glassy Al/P-doped SiO2 (10 cation % Al and 8 cation % P) | r2SCAN+rVV10 (remark: a learned potential made the glass) | dens. 2.30 g/cc
glassy (La0.52Al0.48)2O3 | r2SCAN+rVV10 (remark: a learned potential made the glass) | dens. 5.04 g/cc
amorphous Zr42Hf25Ti25Ta8 oxide | r2SCAN+rVV10 (remark: a learned potential made the glass) | dens. 6.25 g/cc
glassy Al27.7Si14.3O33.6N24.4 | r2SCAN+rVV10 (remark: a learned potential made the glass) | mass density ρm 3.035 g/cc | Young's modulus E 176.235 GPa | average cation CN 4.254 | average bond length 1.799 Å | energy of formation -2.263 eV/atom
glassy La-Hf-Al-O (cation ratio La:Hf:Al = 41:40:19) | r2SCAN+rVV10 (remark: a learned potential made the glass) | mass density ρm 6.995 g/cc | Young's modulus E 110.390 GPa | average cation CN 6.155 | average bond length 2.240 Å | energy of formation -3.670 eV/atom
amorphous Ga10Te90 | r2SCAN+rVV10 (remark: a learned potential made the glass) | mass density ρm 5.647 g/cc | Young's modulus E 20.939 GPa | mean number of nearest neighbours 2.563 | average bond length 2.799 Å | energy of formation 0.017 eV/atom
glassy Si39.9Sr3O5.7N51.4 | r2SCAN+rVV10 (remark: a learned potential made the glass) | mass density ρm 3.169 g/cc | Young's modulus E 221.105 GPa | average cation CN 4.283 | average bond length 1.864 Å | energy of formation -1.284 eV/atom
amorphous Fe67Si20Hf13 | r²SCAN (remark: a learned potential made the glass) | mass density ρm 8.407 g/cc | mean number of nearest neighbours 12.345 | average bond length 2.644 Å | energy of formation -0.135 eV/atom
glassy Si-Y-Al-O (cation ratio Si:Y:Al = 56:36:8) | r2SCAN+rVV10 (remark: a learned potential made the glass) | mass density ρm 3.511 g/cc | Young's modulus E 87.037 GPa | average cation CN 4.917 | average bond length 1.969 Å | energy of formation -3.309 eV/atom
glassy Si22.9Al9.7La6.2O44.7N16.5 | r2SCAN+rVV10 (remark: a learned potential made the glass) | dens. 3.49 g/cc
glassy germanium-arsenic-tellurium-sulfur (11 at.% Ge, 30 at.% As, 43 at.% Te and 16 at.% S) | r2SCAN+rVV10 (remark: a learned potential made the glass) | dens. 4.81 g/cc
glassy Zr-Nb-O (cation ratio Zr:Nb = 57:43) | r2SCAN+rVV10 (remark: a learned potential made the glass) | mass density ρm 5.149 g/cc | Young's modulus E 111.354 GPa | average cation CN 6.337 | average bond length 2.079 Å | energy of formation -3.287 eV/atom
glassy germanium-antimony-selenium (21 at.% Ge, 25 at.% Sb and 54 at.% Se) | r2SCAN+rVV10 (remark: a learned potential made the glass) | dens. 4.97 g/cc
glassy Si20.8Al16.4O55.9N6.9 | a learned potential | ρ_mass 2.575 g/cc | number density 76.861 atoms/nm³ | average cation coordination 4.108
glassy Si26.4Zr7.5B1.8O52.1N12.2 | r2SCAN+rVV10 (remark: a learned potential made the glass) | mass density ρm 3.040 g/cc | Young's modulus E 98.778 GPa | average cation CN 4.285 | average bond length 1.768 Å | energy of formation -2.637 eV/atom
amorphous Ga28Sb27Te39Se6 | r2SCAN+rVV10 (remark: a learned potential made the glass) | dens. 5.60 g/cc